Computed values

We ran transition-state theory on r2SCAN-D4//PBE0-D3(BJ) on the gas-phase reaction SeI2 + NH3 → SeI(NH2) + HI (remark: not checked against measurements; the saddle lies below the separated products; the barrier from the reactants' complex may be much higher) and found that its common logarithm of the pseudo-unimolecular rate constant in s⁻¹ at 200 °C with the co-reactant at 100 Pa is -3.7, its common logarithm of the pseudo-unimolecular rate constant in s⁻¹ at 300 °C with the co-reactant at 100 Pa is -2.6 and its common logarithm of the pseudo-unimolecular rate constant in s⁻¹ at 400 °C with the co-reactant at 100 Pa is -1.9. We ran r2SCAN+rVV10 on potassium at an interstitial site in zinc blende InP [F-43m] and found that its closest potassium–indium distance, charge state +1 is 2.82 Å. When Sb on Al's site in zinc-blende AlAs [F-43m] (charge +2, no free-carrier scattering, 1e20 defects/cm³) is calculated with HSE06 (partly with r2SCAN force constants) + T-matrix and Boltzmann transport (remark: the same calculation in r2SCAN missed its lab check on dopants that give free carriers; the defect's scattering is probably a little low; from a small supercell, whose images affect the defect strongly), the mode-averaged phonon-defect scattering rate at 0.5 THz with only the interatomic force constants (IFCs) perturbed is 0.0032 ns⁻¹, the mode-averaged phonon-defect scattering rate at 1 THz with only the interatomic force constants (IFCs) perturbed is 0.084 ns⁻¹, the mode-averaged phonon-defect scattering rate at 1.5 THz with only the interatomic force constants (IFCs) perturbed is 0.54 ns⁻¹, the mode-averaged phonon-defect scattering rate at 2 THz with only the interatomic force constants (IFCs) perturbed is 2.6 ns⁻¹, the mode-averaged phonon-defect scattering rate at 3 THz with only the interatomic force constants (IFCs) perturbed is 41 ns⁻¹ and the mode-averaged phonon-defect scattering rate at 4 THz with only the interatomic force constants (IFCs) perturbed is 19 ns⁻¹. We ran scalar-relativistic ωB97M-V on an isolated pair of neutral V and Ta atoms (lowest electronic state found, relative to the separate atoms) (remark: not checked against measurements; lacks spin-orbit coupling, which matters here) and found that its interatomic potential at 1 Å is 121.9 eV, its interatomic potential at 1.1 Å is 71.86 eV, its interatomic potential at 1.2 Å is 41.78 eV, its interatomic potential at 1.3 Å is 23.50 eV, its interatomic potential at 1.4 Å is 12.62 eV and its interatomic potential at 1.5 Å is 6.103 eV. When a vacancy of Si in 4H-SiC [P63mc] (4H polytype, charge -3, spin 1/2, on the quasi-cubic site of Si, about Cs symmetry, nucleus: C with 4 Si at 1.87 to 1.91 Å, 3.15 Å from the atom with the most spin) is calculated with HSE06 (remark: rough, as it's sensitive to the k-mesh), the ¹³C isotropic hyperfine parameter a$_{iso}$ is -4.33 MHz and the ¹³C anisotropic hyperfine parameter b (A∥ = a + 2b) is 2.32 MHz. When 6R-CaSi$_2$ [R-3m] (crystal structure from r2SCAN) is calculated with r2SCAN, the specific Sharvin conductance, (0001) plane is 0.100 ×10¹⁵ S/m², the specific Sharvin conductance, (10-10) plane is 0.180 ×10¹⁵ S/m², the specific Sharvin conductance, (11-20) plane is 0.179 ×10¹⁵ S/m² and the specific Sharvin conductance, (10-11) plane is 0.181 ×10¹⁵ S/m². We ran scalar-relativistic r2SCAN on a two-atom system of uncharged Nb and In in free space (most stable electronic state found, plus sign indicates excess positive charge on the In side) and found that its dipole moment at a separation of 0.35 Å is -4.65 D, its dipole moment at a separation of 0.4 Å is 0.22 D, its dipole moment at a separation of 0.45 Å is -1.51 D, its dipole moment at a separation of 0.5 Å is -3.70 D, its dipole moment at a separation of 0.6 Å is -4.35 D and its dipole moment at a separation of 0.7 Å is -4.73 D. We ran r2SCAN+rVV10 on V/N co-doped HfO$_2$ (antipolar o-phase, Pbca, 12.5% V on cation sites, 6.25% N on anion sites) (unstressed, disorder represented by a single Hf$_{28}$V$_4$O$_{60}$N$_4$ quasirandom cell) (remark: not checked against measurements) and found that its relative energy with respect to the ferroelectric Pca2_1 phase is 12.9 meV per formula unit. When a native silicon interstitial in RhSi [Pnma] (most stable open-site configuration found, dumbbells excluded) is calculated with r2SCAN + dilute-defect thermodynamics with r2SCAN vibrations (remark: not checked against measurements), the log10 of the equilibrium defect site fraction (per lattice site) at 400 °C, on-stoichiometry is -20.1, the log10 c$_{eq}$ (per lattice site) at 400 °C, Rh-rich by 0.2 at.% is -29.9 and the log10 c$_{eq}$ (per lattice site) at 400 °C, Si-rich by 0.2 at.% is -11.2. We ran PBEsol on W at a Σ = 11 (113)[1-10] symmetric tilt GB in body-centred cubic Mo (solute coverage of one atom per 0.99 nm²) (remark: only its sign in r2SCAN was checked against measurements) and found that its Rice-Wang change in work of separation per solute atom, solute at its most stable site on either fracture surface (negative if embrittling) is -0.02 eV. When Y,Ce-codoped polar orthorhombic (Pca2_1) Hf$_{0.5}$Zr$_{0.5}$O$_2$ with Y on 12.5% and Ce on 6.25% of the cation sites and compensating vacancies on 3.12% of the O sites (at zero stress, single quasirandom Hf$_{13}$Zr$_{13}$Y$_4$Ce$_2$O$_{62}$ supercell without domain walls, tensor axes: 1 long axis, 3 along P (P = 0 in fluorite)) is calculated with PBEsol (remark: not checked against measurements; the polar phase is strongly distorted; a more distorted form of the stress-free polar phase is lower), the elastic stiffness C$_{11}$ is 329 GPa, the elastic stiffness C$_{22}$ is 388 GPa, the elastic stiffness C$_{33}$ is 383 GPa, the elastic stiffness C$_{23}$ is 137 GPa, the elastic stiffness C$_{13}$ is 115 GPa and the elastic stiffness C$_{12}$ is 128 GPa. We ran rev-vdW-DF2 on Hf in place of one Ta atom 4.2 Å below the Si-terminated TaSi2(10-12) surface and found that its height h of Hf above the top atoms of the bare surface is -4.14 Å, its shift of Hf from its lattice site is 0.02 Å, its nearest-neighbor Hf–Si distance is 2.64 Å, its nearest-neighbor Hf–Ta distance is 3.18 Å, its net charge on hafnium (Bader partitioning) is 1.21 e and its maximal displacement magnitude among host atoms is 0.05 Å. We ran optB88-vdW//rev-vdW-DF2 on Ti(C$_2$H$_5$)Br$_3$(ads) → Ti(C$_2$H$_4$)Br$_3$(ads) + H(ads) on Al-terminated Al$_3$Ti(110) (remark: the same calculation in rev-vdW-DF2 missed its lab check) and found that its forward barrier E$_a$,fwd, referenced to the adsorbed reactant is 1.54 eV. When slip by 1/2[1-10] on (111) in Pt3Ti [Pm-3m] (between atomic planes 2.26 Å apart) is calculated with r2SCAN (remark: not checked against measurements), the γ$_{usf}$, relaxed parallel as well as perpendicular to the slip plane is 687 mJ/m² and the position of the unstable stacking fault as a fraction of the slip vector (normal and lateral relaxation) is 0.66. When polar orthorhombic (Pca21) ZrO2 with Gd on 6.25% of the cation sites, Ge on 3.12% of the cation sites and compensating vacancies on 1.56% of the O sites (stress-free, one quasi-random Zr29Gd2GeO63 cell, single domain, axis 1 the long one and 3 along the polarization as counted from fluorite) is calculated with r2SCAN (remark: not checked against measurements; functionals disagree widely), the 33 component of the piezoelectric strain tensor d is -0.8 pm/V and the d$_{33}$,f of a substrate-clamped film along the c axis is -2.30 pm/V. We ran r2SCAN+rVV10 on a free-standing (111) slab of polar orthorhombic (Pca21) Hf$_{0.5}$Zr$_{0.5}$O$_2$ with 4 cation layers (c as the polar axis, Hf layers alternating with Zr layers, 45 Å² surface cell with 1 H⁺ bound to the negative side and 1 OH⁻ to the positive side) (remark: not checked against measurements) and found that its cation interlayer relaxation Δd_1,2 vs. bulk (counted from the P+ surface) is 0.4 %, its cation interlayer relaxation Δd_2,3 vs. bulk (counted from the P+ surface) is -0.1 % and its cation interlayer relaxation Δd_3,4 vs. bulk (counted from the P+ surface) is -0.4 %. We ran CCSD(T)//PBE0-D3(BJ) on the gas-phase reaction RhI3 + NH3 → RhI2(NH2) + HI (remark: not checked against measurements; the saddle lies below the separated products; the barrier from the reactants' complex may be much higher) and found that its one-step barrier height in enthalpy at 298 K with respect to the free reactants is 58.2 kJ mol⁻¹. When a threefold-coordinated Si atom with one dangling bond and three C neighbours, near the interface between Al$_2$O$_3$ and 4H-SiC(0001) (0.9 Å from the Al$_2$O$_3$/4H-SiC(0001) Si-face interface (interface 1), on the 4H-SiC side) is calculated with HISS (remark: one site in one model; shallow levels aren't counted), the equilibrium defect charge at E$_F$ − E$_V$ = 0, referenced to the 4H-SiC valence band is 1 e and the stable charge state for E$_F$ at the 4H-SiC conduction band minimum is -1 e. We ran RPBE on an individual Al adatom on a bare (100)-oriented cubic TaN substrate with structural distortion (unreacted adsorbed state) (remark: the same calculation in r2SCAN+rVV10 missed its lab check; a soft, vacancy-free slab, unlike the real crystal) and found that its single-atom adsorption strength relative to the gas-phase atom (higher = more strongly bound) is 2.62 eV. We ran PBE0-D3(BJ)//ωB97X-D3(BJ) on the gas-phase protolysis IrH(CO)4 + HCOOH → Ir(HCOO)(CO)4 + H2 (remark: the same calculation in ωB97M-V missed its lab check on transition metals' reaction enthalpies) and found that its H(products) − H(reactants) at 298 K is 62.9 kJ mol⁻¹. We ran r2SCAN+rVV10 on a free-standing (-101) film of 8 cation layers cut from monoclinic (P21/c) ZrO2 (with 2 × (O replaced by 2 F) on each face per 35 Å² cell) (remark: not checked against measurements) and found that its out-of-plane distance between metal-ion layers 1 and 2, numbered from each free surface and averaged over the two is 1.878 Å, its out-of-plane distance between metal-ion layers 2 and 3, numbered from each free surface and averaged over the two is 2.030 Å, its out-of-plane distance between metal-ion layers 3 and 4, numbered from each free surface and averaged over the two is 1.969 Å and its out-of-plane distance between metal-ion layers 4 and 5, numbered from each free surface and averaged over the two is 1.958 Å. We ran r2SCAN+rVV10 on a 5-atom Ir cluster on α-cristobalite SiO2(101) with 4.9 F per nm² (lowest form found, unreacted with the surface) (remark: this method missed its lab check; an atom lies within the surface; rests on an intact structure that is metastable against reacting with the surface) and found that its E$_b$ = [n E$_{adatom}$/slab − E$_{cluster}$/slab − (n − 1) E$_{slab}$]/n is 3.04 eV and its adatom detachment energy (one atom, final state an isolated adatom) is 4.20 eV. We ran ωB97X-D3(BJ) on the transition state of the gas-phase ligand metathesis of AlF$_3$ with Si$_2$H$_6$ yielding AlHF$_2$ and SiH$_3$SiH$_2$F (along the singlet reaction coordinate) and found that its Al···F separation in the bond undergoing cleavage is 1.77 Å, its Al-F Mayer bond order (breaking bond) is 0.67, its Si···H separation in the bond undergoing cleavage is 1.78 Å, its Si-H Mayer bond order (breaking bond) is 0.41, its distance between the Al and H atoms of the bond being made is 1.66 Å and its Al–H Mayer bond order (forming bond) is 0.54. When a complex of fluorine at an interstitial site and oxygen incorporated on the nitrogen sublattice in wurtzite GaN [P6$_3$mc] (global-minimum configuration found for each charge state) is calculated with HSE06 (remark: it may have changed its form; not checked against measurements), the change in defect formation energy at +2% biaxial strain in the (001) plane for charge state 0 is -206 meV.